DFT results

dangling bond on a twofold-coordinated N atom (two Si neighbors) close to the SiO₂/Si₃N₄ interface, in the amorphous Si₃N₄, 6.6 Å away from interface 2
functional: r2SCAN
remark: one site in one model; the glass itself may hold the carrier; the same calculation in HSE06 missed its lab check
transition level above valence band of amorphous Si3N4 (+1/0): 0.24 eV
transition level above valence band of amorphous Si3N4 (0/-1): 0.95 eV